Simulation summary

Within r2SCAN+rVV10, monolayer MoS2 with 11.5 S atoms per nm² each replaced by 2 O (cell area 1.40 nm²) (remark: a rebuilt layer, which a real surface needn't reach; from a provisional projection) is found to have a mean ICOHP of the intact back bonds to S before the modification (surface Mo bonded to 2 O of the added atoms) of -3.46 eV and a mean ICOHP of the intact back bonds to S after the modification (surface Mo bonded to 2 O of the added atoms) of -5.70 eV.